First-principles data

monoclinic Cd<sub>2</sub>Cu<sub>2</sub>Cs<sub>2</sub>Se<sub>3</sub>S in Cm (ε_[100] = +0.75%, uniaxial) was studied in DFT-r2SCAN, where its m<sub>e</sub>* equals 0.31 m_e.

Within mBJ, orthorhombic FeLi<sub>2</sub>O<sub>4</sub> in Cmcm (remark: not the ground state) is found to have a m<sub>e</sub>* of 1.75 m_e.

Within DFT (LDA), cubic BiHgSrNa in F-43m (-4.5% (001) biaxial strain, out-of-plane dimension fixed) (remark: doubtful: the gap is so narrow that the bands may be inverted) is found to have a m<sub>e</sub>* of 0.21 m_e.

Within rVV10, trigonal Zr<sub>5</sub>SSe<sub>9</sub> in P3m1 (remark: doubtful: the gap is so narrow that the bands may be inverted) is found to have a m<sub>e</sub>* of 0.49 m_e.

monoclinic benzene (C6H6) in P21/c (at 2 GPa) was studied in HSE06+D3, where its m<sub>e</sub>* equals 1.13 m_e.

Within r2SCAN+D3(BJ), hexagonal CHBr<sub>3</sub> in P6<sub>3</sub> (under an applied pressure of 8 GPa) is found to have a m<sub>e</sub>* of 0.68 m_e.

8H-SiC was studied in DFT (LDA), where its m<sub>e</sub>* equals 0.38 m_e. In experiments on SiC (6H, P63mc), the electron mass is 0.61 m_e.

RbMg4Bi3 in P4/mmm was studied in DFT-PBEsol, where its m<sub>e</sub>* equals 0.36 m_e.

rhombohedral Mg5SSeTe3 in R3m (-2.4% [1-100] uniaxial strain) was studied in DFT-PBEsol, where its m<sub>e</sub>* equals 0.20 m_e.

Mg2ZnBN3 in P63/mmc (-0.75% biaxial strain in the (0001) plane) was studied in DFT (LDA), where its m<sub>e</sub>* equals 0.25 m_e.

Within mBJ, reidite (ZrSiO4) in I41/a (+1.5% biaxial strain in the (110) plane) (remark: doubtful) is found to have a m<sub>e</sub>* of 4.85 m_e.

Within optB86b-vdW, triclinic C<sub>18</sub>H<sub>16</sub>N<sub>4</sub>O<sub>2</sub> in P-1 (under an applied pressure of 4 GPa) is found to have a m<sub>e</sub>* of 4.52 m_e.